1. silicon (Si), germanium-silicon pair (Ge_Si–Si_i), charge +1, spin 1/2, about Cs symmetry, nucleus: Si with 4 Si at 2.35 to 2.46 Å and 1 Ge at 2.43 Å, 2.42 Å from the atom with the most spin: HSE06 (remark: this charge is never the stable one; the isotropic part lacks core polarization) isotropic part of the ²⁹Si hyperfine tensor -43.9 MHz, ²⁹Si dipolar hyperfine coupling T (A∥ = a_iso + 2T) -2.57 MHz